Calculations on the recoil ejection of H from the surface of initially bare Ge(100), with buckled dimers (p(2×2)), then modified (added HCl: 0.8 per nm²) (kick along the outward normal to the H atom, which has 1 H-Ge bond to the surface and lies 0.52 Å below the highest atom, 1.28 nm² cell at 0 K) with r2SCAN molecular dynamics (remark: not checked against measurements) yield an estimated outward kinetic energy of the ejected H atom after a recoil of 3.266 eV of 0.08 eV and an estimated outward kinetic energy of the ejected H atom after a recoil of 4.692 eV of 1.53 eV.